Computed values

Cl8 Sc1 Ta1 in P2, under biaxial strain of -1% in the (001) plane by PBE+D3(BJ) → energy relative to the unstrained cell 0.619 meV/atom, mean in-plane stress, positive in tension -0.384 GPa